Simulation summary

Formula & Case & Method & Remark & Result \\
\hline
H-occupied O vacancy in amorphous In-Al oxide with In:Al = 2:1 & averaged over sites, Fermi level at E$_{C}$, chemical potentials from ½O$_{2}$ and ½H$_{2}$ & HSE06 (relaxed in HSE06) & a learned potential made the glass; not checked against measurements; some of its traps are shallow in r2SCAN, and may ionise in a larger cell; at some sites another trap is over 1 eV lower & charged-state formation energy (q = -1) 4.45 eV \\
Ir(100) with adsorbed CHCHCCHCCH & - & rev-vdW-DF2 & this method missed its lab check & formation energy w.r.t. CH$_{4}$(g) + H$_{2}$(g) 4.42 eV \\
Cl_i in a-Ga-Zn-O (Ga:Zn = 1:2) & at a site where it is a chloride anion at net charge -1, Cl bound to Zn neighbors at 2.30 and 2.38 Å, electron chemical potential at the CBM, μ_Cl = ½μ(Cl$_{2}$) & r2SCAN & a learned potential made the glass; not checked against measurements; one site in one model; may include the glass's own relaxation; includes a lasting rearrangement of the glass & charged-state formation energy (q = -1) -1.81 eV \\
SiI$_{2}$CH$_{3}$(ads) on HfSi(210) (Si-term., b < c < a) & - & RPBE//rev-vdW-DF2 & the same calculation in rev-vdW-DF2 missed its lab check & formation energy with CH$_{4}$(g), SiH$_{4}$(g), HI(g) and H$_{2}$(g) as reference species -1.99 eV \\
O adatom on the Mo(321) surface with an initial I areal density of 6.3 nm⁻² & supercell area of 1.11 nm² & r²SCAN+rVV10//rev-vdW-DF2 & the same calculation in rev-vdW-DF2 missed its lab check on clean surfaces & formation energy w.r.t. H$_{2}$O(g) + H$_{2}$(g) -1.52 eV; change in E$_{ads}$ with respect to the pristine surface (positive = less strongly bound) 0.43 eV \\
SiHSi adsorbed on Rh(100) & - & rev-vdW-DF2 & this method missed its lab check; an adsorbate has partly split & formation energy w.r.t. SiH$_{4}$(g) + H$_{2}$(g) -4.67 eV \\
a Si vacancy near the interface of SiO2 on Si(111) & 3.8 Å into the Si from interface 2, at a site bonded to 4 Si, Fermi level at the VBM of Si, against Si & r2SCAN & one site in one model; not checked against measurements & ΔH$_{f}$ (q = -2) 5.36 eV \\
RuO(cymene) adsorbed on Ru(10-15) precovered with 8.9 O per nm² & 1.69 nm² cell, cymene: p-cymene & RPBE//rev-vdW-DF2 & the same calculation in rev-vdW-DF2 missed its lab check on clean surfaces; the layer rearranges into a higher form than its reference, and a lower one may exist; the layer has a lower arrangement that the search missed; the search may have missed a lower arrangement of the layer & E$_{form}$ using solid Ru and CH$_{4}$, H$_{2}$O and H$_{2}$ gases as references 11.24 eV \\
V_O near the SiO$_{2}$/relaxed Si$_{0.25}$Ge$_{0.75}$(001) interface & a-SiO$_{2}$, distance to interface 1: 3.1 Å, site coordination: 2 Si, E$_{F}$ = E$_{VBM}$(Si$_{0.25}$Ge$_{0.75}$), reference: O$_{2}$ molecule & r2SCAN & one site in one model; not checked against measurements & ΔH$_{f}$ (q = 0) 5.77 eV \\
Ge on Si's site near the interface of HfO2/SiO2 on Si(001) & 0.7 Å into the amorphous SiO2 from interface 2, the first interface of SiO2 with HfO2, at a site bonded to 4 O, Fermi level at the VBM of Si, against Ge and Si & r2SCAN & one site in one model; includes a wider rearrangement of the stack; not converged with the cell's size; not checked against measurements & ΔH$_{f}$ (q = -1) 4.00 eV; ΔH$_{f}$ (q = -2) 3.41 eV \\
SiHCl2 adsorbed on Si-terminated NbSi2(10-12) precovered with 11.7 F per nm² & 1.53 nm² cell & RPBE//rev-vdW-DF2 & the same calculation in rev-vdW-DF2 missed its lab check on clean surfaces; the surface itself rearranges; the layer has a lower arrangement that the search missed; may include a further rebuilding of the surface & ΔE$_{f}$ (vs. HCl(g), SiH$_{4}$(g), H$_{2}$(g)) -1.39 eV \\
adsorbed NH on NiAl(110) (mixed Al/Ni termination, Al(CH$_{3}$) precoverage 5.3 nm⁻²) & supercell area of 0.94 nm² & optB88-vdW//rev-vdW-DF2 & the same calculation in rev-vdW-DF2 missed its lab check on clean surfaces; an adsorbed state may be short-lived & formation energy w.r.t. NH$_{3}$(g) + H$_{2}$(g) -0.06 eV; change in E$_{ads}$ with respect to the pristine surface (positive = less strongly bound) 0.36 eV \\
SiIOCH(CH$_{3}$)$_{2}$ on Si/Ti-terminated Ti$_{5}$Si$_{3}$(0001) & - & r²SCAN+rVV10//rev-vdW-DF2 & the same calculation in rev-vdW-DF2 missed its lab check; run without spin, with rev-vdW-DF2's change with spin added; the program warned about an electronic state & E$_{f}$ vs. CH$_{4}$(g), H$_{2}$O(g), SiH$_{4}$(g), HI(g) and H$_{2}$(g) -1.81 eV \\
CF$_{2}$C(O)CHC(CF$_{3}$)O on η2-CuAl(001), Al/Cu termination, axes chosen so that b < c < a & - & RPBE//rev-vdW-DF2 & the same calculation in rev-vdW-DF2 missed its lab check; some starts fell apart, so it may be short-lived & formation energy with H$_{2}$O(g), CH$_{4}$(g), HF(g) and H$_{2}$(g) as reference species 9.36 eV \\
O_i near the a-Al$_{2}$O$_{3}$/a-In$_{3}$GaZn$_{2}$O$_{8}$ interface & 2.7 Å into the amorphous In3GaZn2O8 from interface 1, bonded to 1 In + 1 O + 1 Zn at charge +1, bonded to 2 Ga + 1 In at charge -2, Fermi level at the VBM of amorphous In3GaZn2O8, against O2 molecules & r2SCAN & one site in one model; not converged with the cell's size; not checked against measurements & ΔH$_{f}$ (q = -2) 2.18 eV \\
SiCl3 adsorbed on Si-terminated PtSi(011) (axes b < a < c) precovered with 5.1 Cl per nm² & 1.58 nm² cell & r²SCAN+rVV10//rev-vdW-DF2 & the same calculation in rev-vdW-DF2 missed its lab check on clean surfaces; the surface itself rearranges; the layer rearranges into a higher form than its reference, and a lower one may exist & ΔE$_{f}$ (vs. HCl(g), SiH$_{4}$(g), H$_{2}$(g)) -2.14 eV; change in E$_{ads}$ with respect to the pristine surface (positive = less strongly bound) 1.62 eV \\